DFT results

compound	symmetry	system	theory	E_vac − E_F [eV]
Al7C3N3(0001) slab	P63mc	terminated by Al over C	DFT (r2SCAN)	3.81